DFT results

rhodochrosite (MnCO3) in R-3c, -0.5% uniaxial strain parallel to [11-20]
functional: DFT-PBEsol
max. atomic spin moment m$_{s}$: 4.117 μ_B
E$_{strained}$ − E$_{unstrained}$: 0.125 meV atom⁻¹
stress along the uniaxial loading direction (positive for tension): -0.756 GPa
lab value: unstrained MnCO3 (calcite, R-3c): ordered moment 5 μB (for Mn)

TiO$_{2}$ in P4$_{2}$/nmc
functional: DFT (r2SCAN)
calculated band gap: 2.9 eV
lab value: TiO2 (anatase, I41/amd): band gap 3.3 eV (approximate value)

A15 V3Sn in Pm-3n
functional: LDA (VWN)
N(E) within ~0.2 eV of E$_{F}$: 1.513 states/eV per atom

Sc2C in P-3m1
functional: DFT-PBEsol
a: 3.291 Å
cell length c: 5.627 Å
theoretical density: 3.207 g/cm3
mean nearest-neighbour distance: 2.260 Å